HfZrO4 (space group Pc, #7), V_O–H_i pair, polar orthorhombic phase, Hf and Zr in alternate (001) planes, charge -2, spin 1/2, on the O site with 1 Hf and 2 Zr at a mean 2.11 Å, about C1 symmetry, nucleus: H with 2 Zr at 1.99 to 2.10 Å and 1 Hf at 2.02 Å, part of the defect, 1.99 Å from the atom with the most spin / PBEsol on HSE06 geometries / isotropic hyperfine constant a of the ¹H nucleus: -17.5 MHz / axial component b of the ¹H hyperfine tensor (with A∥ = a + 2b): 7.90 MHz / local spin population from Voronoi analysis: 0.109 electrons
ZnO, V_Zn–H_i pair, charge 0, spin 1/2, about C1 symmetry, nucleus: H with 1 O at 0.98 Å, part of the defect, 2.83 Å from the atom with the most spin / PBEsol on HSE06 geometries / isotropic hyperfine constant a of the ¹H nucleus: -0.19 MHz / axial component b of the ¹H hyperfine tensor (with A∥ = a + 2b): 1.22 MHz / local spin population from Voronoi analysis: -0.001 electrons
alpha-Al2O3 (space group R-3c, #167), Ge_Al–H_i pair, charge +1, spin 1/2, about C1 symmetry, nucleus: H with 1 O at 0.99 Å, part of the defect, 3.37 Å from the atom with the most spin / r²SCAN on HSE06 geometries (remark: this charge is never the stable one) / isotropic hyperfine constant a of the ¹H nucleus: 42.6 MHz / axial component b of the ¹H hyperfine tensor (with A∥ = a + 2b): 2.47 MHz / local spin population from Voronoi analysis: 0.014 electrons
4H-SiC, H_i–N_i pair, 4H polytype, charge +1, spin 1/2, about Cs symmetry, nucleus: H with 1 C at 1.09 Å, part of the defect, 1.98 Å from the atom with the most spin / HSE06 / isotropic hyperfine constant a of the ¹H nucleus: -12.4 MHz / axial component b of the ¹H hyperfine tensor (with A∥ = a + 2b): 5.69 MHz / local spin population from Voronoi analysis: 0.009 electrons / N_s↑ − N_s↓ in the atom's PAW sphere: -0.003 electrons / p-orbital spin population in the atom's PAW sphere: 0.001 electrons
monoclinic HfO2 (space group P21/c), C on O's site next to interstitial H, charge 0, spin 1/2, on the O site with 3 Hf at a mean 2.08 Å, about C1 symmetry, nucleus: H with 1 C at 1.10 Å and 1 Hf at 2.24 Å, part of the defect, 1.1 Å from the atom with the most spin / PBEsol on HSE06 geometries (remark: this charge is never the stable one) / isotropic hyperfine constant a of the ¹H nucleus: -29.1 MHz / axial component b of the ¹H hyperfine tensor (with A∥ = a + 2b): -14.7 MHz / local spin population from Voronoi analysis: 0.060 electrons
monoclinic ZrO2, N_O–H_i pair, charge +1, spin 1/2, on the O site with 3 Zr at a mean 2.09 Å, about C1 symmetry, nucleus: H with 1 N at 1.03 Å and 2 Zr at 2.38 to 2.45 Å, part of the defect, 1.03 Å from the atom with the most spin / PBEsol on HSE06 geometries (remark: this charge is never the stable one) / isotropic hyperfine constant a of the ¹H nucleus: -32.5 MHz / axial component b of the ¹H hyperfine tensor (with A∥ = a + 2b): 22.4 MHz / local spin population from Voronoi analysis: 0.038 electrons
AlN, V_Al–H_i pair, charge 0, spin 1, about Cs symmetry, nucleus: H with 1 N at 1.03 Å, part of the defect, 2.65 Å from the atom with the most spin / DD-PBE0 on HSE06 geometries / isotropic hyperfine constant a of the ¹H nucleus: 0.74 MHz / axial component b of the ¹H hyperfine tensor (with A∥ = a + 2b): -1.29 MHz / local spin population from Voronoi analysis: 0.009 electrons
low quartz (SiO2), V_Si–H_i pair, charge -2, spin 1/2, about C1 symmetry, nucleus: H with 1 O at 1.07 Å, part of the defect, 2.52 Å from the atom with the most spin / r²SCAN on HSE06 geometries / isotropic hyperfine constant a of the ¹H nucleus: 0.29 MHz / axial component b of the ¹H hyperfine tensor (with A∥ = a + 2b): 4.51 MHz / local spin population from Voronoi analysis: 0.002 electrons
beta-Si3N4, Mg_Si–H_i pair, charge 0, spin 1/2, about Cs symmetry, nucleus: H with 1 N at 1.03 Å and 1 Mg at 2.12 Å, part of the defect, 3.75 Å from the atom with the most spin / HSE06 / isotropic hyperfine constant a of the ¹H nucleus: -0.02 MHz / axial component b of the ¹H hyperfine tensor (with A∥ = a + 2b): 1.09 MHz / local spin population from Voronoi analysis: 0.000 electrons
β-Ga2O3, C_O–H_i pair, charge 0, spin 1/2, on the O site with 3 Ga at a mean 1.91 Å, about Cs symmetry, nucleus: H with 1 C at 1.08 Å, part of the defect, 1.08 Å from the atom with the most spin / HSE06 (remark: this charge is never the stable one) / isotropic hyperfine constant a of the ¹H nucleus: -41.6 MHz / axial component b of the ¹H hyperfine tensor (with A∥ = a + 2b): -15.4 MHz / local spin population from Voronoi analysis: 0.051 electrons / N_s↑ − N_s↓ in the atom's PAW sphere: -0.010 electrons / p-orbital spin population in the atom's PAW sphere: 0.005 electrons
Si2N2O (space group Cmc21), B on Si's site next to interstitial H, charge +1, spin 1/2, about C1 symmetry, nucleus: H with 1 N at 1.03 Å, part of the defect, 3.07 Å from the atom with the most spin / PBEsol on HSE06 geometries / isotropic hyperfine constant a of the ¹H nucleus: 0.35 MHz / axial component b of the ¹H hyperfine tensor (with A∥ = a + 2b): 1.24 MHz / local spin population from Voronoi analysis: 0.000 electrons